First-principles data

r2SCAN predicts that an O atom (bonded to 1 In, 1 Ga and 1 Zn; 3.76 Å from the defect) at an O vacancy (charge 0; the missing O was bonded to 2 In and 2 Zn; nearest metals In at 1.5 Å, Zn at 2.3 Å, In at 2.3 Å, Zn at 3.3 Å and Ga at 3.4 Å) in InGaZnO$_4$ in a low-density amorphous state at 5.24 g/cm³ (remark: such values missed their lab check; a learned potential made the glass) has a C_Q (e²qQ/h) of ¹⁷O of 4.72 MHz and a quadrupolar asymmetry parameter η$_Q$ of 0.46.